Formula, Case, Theory, Remark, E_mix (reference: ZrSnSe₄ and HfSnSe₄ sheets of the same type) [meV atom⁻¹]
HfSe₈Sn₂Zr, 2D sheet, DFT-LDA, doubtful: it includes the strain energy of another functional's geometry, 0.083